Simulation summary

## Cd2Mg3ZnO6 in Cm
PBE results
mixing energy relative to CdZn2O3 and CdMg2O3 in the Cm structure: -3.181 meV/atom

## CdMgZnO3 in Cm, #8
RPBE results
mixing energy relative to CdZn2O3 and CdMg2O3 in the Cm structure: -4.212 meV/atom